{"formula": "Nb2O5", "sg": "P2/m", "xc": "DFT (PBEsol)", "energy relative to the I4/mmm structure [meV/atom]": -122.2}
{"formula": "Ta2O5", "sg": "Pbam", "xc": "DFT (PBEsol)", "remark": "doubtful: it includes the strain energy of another functional's geometry", "energy relative to the I4/mmm structure [meV/atom]": -55.67}
{"formula": "fluorite-type O2Si", "sg": "#225", "xc": "BKS (force field)", "energy relative to the I4/mmm structure [meV/atom]": 695.0}
{"formula": "AgNaO", "sg": "#216", "xc": "SevenNet-l3i5 (machine-learned potential)", "energy relative to the I4/mmm structure [meV/atom]": 288.3}
{"formula": "C2Ca-II", "xc": "PET-OMat-S (machine-learned potential)", "energy relative to the I4/mmm structure [meV/atom]": -0.72}
{"formula": "face-centered cubic Cu", "xc": "PW91", "remark": "doubtful: it includes the strain energy of another functional's geometry", "energy relative to the I4/mmm structure [meV/atom]": -39.31}